First-principles data

[PBEsol + Landauer transport] Si at the Σ3 (111) symmetric tilt boundary about [1-10] in bcc Mo, Mo-site substitution, solute areal density 5.82 nm⁻² (remark: the same calculation in r2SCAN missed its lab check on pure metals' clean boundaries): solute-induced increase in specific grain boundary resistance = 0.617 fΩ m², area-normalized resistance = 1.39 fΩ m², average electron reflection coefficient = 63.4 %, Landauer conductance divided by cross-sectional area = 0.4573 ×10¹⁵ S/m²
[r2SCAN + Landauer transport] Mn at the Σ7 (21-30)[0001] STGB in hcp Ru, Ru-site substitution, solute areal density 3.28 nm⁻² (remark: this method missed its lab check on pure metals' clean boundaries; what a magnetic solute adds depends strongly on the functional; may not be converged): solute-induced increase in specific grain boundary resistance = 0.177 fΩ m², area-normalized resistance = 0.753 fΩ m², average electron reflection coefficient = 52.5 %, Landauer conductance divided by cross-sectional area = 0.6966 ×10¹⁵ S/m²